{"formula": "a free-standing (011) film of 5 cation layers cut from monoclinic (P21/c) ZrO2", "case": "bare", "xc": "r2SCAN+rVV10", "remark": "not checked against measurements", "spacing between cation layers 1 and 2 (counted from the face with the higher vacuum level) [Å]": 2.067, "spacing between cation layers 2 and 3 (counted from the face with the higher vacuum level) [Å]": 1.533, "spacing between cation layers 3 and 4 (counted from the face with the higher vacuum level) [Å]": 2.259, "spacing between cation layers 4 and 5 (counted from the face with the higher vacuum level) [Å]": 1.295}